Compound & System & Theory & Remark & Segregation energy relative to a substitutional site in bulk Ir (negative = favorable segregation) [eV] \\
\hline
Si at the Σ9 (114)[1-10] symmetric tilt grain boundary in fcc Ir & substituting on the most open Ir site, one solute atom per 1.25 nm² & r²SCAN & this method missed its lab check & -0.27 \\